DFT results

According to DFT-PBEsol, LaBiInS4Cl (Cm, no. 8) has a mean electron effective mass of 0.45 electron masses.

According to PBEsol+SOC, Zn2SiGePAs3 (P1, no. 1) (remark: doubtful) has a mean electron effective mass of 0.16 electron masses.

According to DFT-r2SCAN, AgAl3As2Te2 (P-4m2, no. 115) has a mean electron effective mass of 0.39 electron masses.

According to DFT (LDA), Sr2MgSe3 (P-3m1, no. 164) has a mean electron effective mass of 0.38 electron masses.

According to DFT-r2SCAN, MgInGaHfO6 (R3, no. 146) has a mean electron effective mass of 0.36 electron masses.

According to DFT-r2SCAN, AgAl3As2Se2 (P-4m2) has a mean electron effective mass of 0.16 electron masses.

At the DFT-HSE06 level, Mg2AlNbO6 (Fm-3m, no. 225) shows a mean electron effective mass of 0.34 electron masses.

According to DFT-r2SCAN, CdHg2ZnS4 (I-42m, no. 121) has a mean electron effective mass of 0.09 electron masses.

At the DFT-PBEsol level, CaAu2GeS4 (I222) (remark: doubtful: it relaxed to a cell whose proportions differ from the given one's by over 8%) shows a mean electron effective mass of 0.30 electron masses.

At the r2SCAN+D3(BJ) level, Sn3SeS5 (P3m1, no. 156) shows a mean electron effective mass of 0.44 electron masses.

At the DFT-HSE06 level, AlIn2B2As5 (Cm, no. 8) (remark: doubtful) shows a mean electron effective mass of 0.29 electron masses.

At the GLLB-SC level, rubidium hexafluorogermanate (Rb2GeF6) (Fm-3m, no. 225) (at the lattice parameters of Cs2GeF6) shows a mean electron effective mass of 0.96 electron masses.